Computed values

We ran ωB97M-V//ωB97X-D3(BJ) on the gas-phase oxidative addition Ir(C2H4)(acac) + Si2H6 → Ir(C2H4)(SiH3)2(acac) (acac: acetylacetonate) (remark: this method missed its lab check on transition metals' reaction enthalpies; the bond is only partly broken in the product) and found that its ΔHr(T = 298 K) is -274.9 kJ/mol, its reaction free energy ΔG at 100 °C and 1 bar is -208.0 kJ/mol, its reaction free energy ΔG at 200 °C and 1 bar is -189.9 kJ/mol, its reaction free energy ΔG at 300 °C and 1 bar is -171.9 kJ/mol and its reaction free energy ΔG at 400 °C and 1 bar is -154.1 kJ/mol.